Calculated properties

At the r2SCAN+D3(BJ)+SOC level, Hf₂Se₈TaTi (space group C2/m, no. 12) shows an electronic density of states near the Fermi level (within about 0.4 eV) of 0.351 states/eV per atom.

At the DFT (LDA) level, the (100) surface of GeHfO₄ (space group P4̄2₁m, no. 113) (9.2 Å film) shows an ionization potential (IP) of 7.51 eV.

At the LMBJ level, a Cd_Ag center in AgNO₃ (space group P2₁2₁2, no. 18) (1 in 8) shows a theoretical largest Eg near the Fermi energy of 2.828 eV and a theoretical highest occupied to lowest unoccupied eigenvalue gap of 0.000 eV.

At the PET-OMat-S+D3(BJ) (machine-learned potential) level, BiCuRb₅Sb (space group R3m, no. 160) shows a G_VRH of 5.72 GPa, a polycrystalline Young's modulus (Hill) of 15.19 GPa, a highest phonon frequency at q = 0 for the cell used in the calculation of 217.6 cm^-1, an E_mix (ref. Rb₅CuSb₂ and Rb₅CuBi₂, both R3̄m) of 0.761 meV/atom, a Hill-averaged Poisson ratio of 0.327 and a longitudinal sound speed in the polycrystalline material of 2.276 km/s.

According to TASK, Cd₃MgSSe₃ (space group Cm, no. 8) has a hole eff. mass (directional harmonic avg.) of 0.497 m₀.

At the r2SCAN+D3(BJ) level, a sheet of ClSbSe (space group R3̄m, no. 166) (5 layers) shows a hole eff. mass (directional harmonic avg.) of 1.020 m₀.

According to DFT (PBEsol), a Zr_Cu center in 2H-AlCuO₂ (1 in 8) has a substitutional energy of 0.26 eV.

At the DFT (r2SCAN) level, an Au_Pt center in Al₃PtTaTi (space group Amm2, no. 38) (1 in 6) shows an electronic density of states near the Fermi level (within about 0.4 eV) of 0.423 states/eV per atom.

At the DFT (r2SCAN) level, IrPtSi (space group F4̄3m, no. 216) shows an average volume per atom of 14.9 Å³/atom.

According to DFT (PBEsol), Cu substituting for Pd (site 3 of 7) in Fe3Pd13 (space group Amm2) (1 in 26) has a substitutional energy of 0.02 eV.

According to DFT (PBEsol), a Pd_Fe center in Fe₂MnSi (space group Fm3̄m, no. 225) (1 in 16) has an electronic density of states near the Fermi level (within about 0.4 eV) of 0.822 states/eV per atom, a near-EF spin polarization of 79.78 %, a net spin magnetic moment per cell of 26.01 μB and a maximum atom-resolved spin moment of 2.527 μB.

According to DFT (PBEsol), Ir₈Ni₂V (space group C2/m, no. 12) has a ΔEf of -0.15 eV atom⁻¹.

According to r2SCAN+SOC, the (101) surface of Mo₂Ta₃W (space group P4/mmm, no. 123) (6.1 Å film) (remark: doubtful: it includes the strain energy of another functional's geometry) has a surface energy of 3.41 J m-2.

At the BEEF-vdW level, Al₂MgPt₄Y (space group R3̄m, no. 166) shows an electronic density of states near the Fermi level (within about 0.2 eV) of 0.426 states/eV per atom.

At the hybrid DFT (HSE06) level, a W_Mg center in Mg₃N₂ (space group Ia3̄, no. 206) (1 in 24) shows a substitutional energy of 4.53 eV.

According to DFT (r2SCAN), the (100) surface of Cu₂FeRh (space group I4̄m2, no. 119) (7.3 Å film) has an average nearest-neighbor distance of 2.529 Å, a film thickness (nucleus to nucleus) of 5.623 Å and a shortest interatomic distance d_min of 2.500 Å.

At the BEEF-vdW level, Zr substituting for Ti in TiTaCo3Cu (space group R3m) (1 in 4) shows an electronic density of states near the Fermi level (within about 0.4 eV) of 1.338 states/eV per atom.

According to mBEEF, Bi substituting for S (site 1 of 2) in Cd2SSe (space group I212121) (1 in 8) has a theoretical largest Eg near the Fermi energy of 0.417 eV and a theoretical highest occupied to lowest unoccupied eigenvalue gap of 0.000 eV.

According to DFT (PBEsol), AlIn₂PdRh₂Zr₃ (space group Amm2, no. 38) has an average volume per atom of 18.1 Å³/atom.

According to SCAN, the (112̄0) surface of Ba₂HN (space group P3̄m1, no. 164) (3.9 Å film) has an EA of 0.85 eV.

Measurements on undoped SiTe (amorphous) find an optical gap of 1.24 eV (mobility edge to mobility edge transition, pump-probe reflectivity). According to DD-RSH-CAM, Sn substituting for Si in SiTe (space group Cmc21) (1 in 24) has a theoretical largest Eg near the Fermi energy of 0.983 eV and a theoretical highest occupied to lowest unoccupied eigenvalue gap of 0.983 eV.

At the r2SCAN+rVV10 level, the (101̄1) surface of AuPt₂Sr₆ (space group P3̄1m, no. 162) (9.5 Å film) shows a surface energy of 0.62 J m-2.

At the hybrid DFT (HSE06) level, the (100) surface of Sc₂Se₂Te (space group Immm, no. 71) (7.8 Å film) shows a theoretical Eg^dir of 1.657 eV.

According to DFT (r2SCAN), an I_Te center (12-fold site) in keithconnite (Pd₂₀Te₇) (1 in 14) has an electronic density of states near the Fermi level (within about 0.4 eV) of 0.443 states/eV per atom.